DFT results

| formula | symmetry | method | Fermi-level density of states [per eV per atom] |
|---|---|---|---|
| Sc$_{3}$AuGa$_{3}$ | Imm2, no. 44 | r²SCAN | 0.55 |